ZrAl3-type Pd3In (I4/mmm), (114) surface by r²SCAN (remark: on (114), with the saddle 0.66 eV below the gas) -> E_a(H2S(g) dissociative adsorption, r2SCAN) 0.00 eV